monoclinic Ca4SiGe3 [Cm, monoclinic]
functional: DFT-PBEsol
Debye temperature from elastic constants: 372.5 K

rhombohedral Ga3AlBSb5 [R3m, rhombohedral]
functional: DFT-PBEsol
Debye temperature from elastic constants: 276.6 K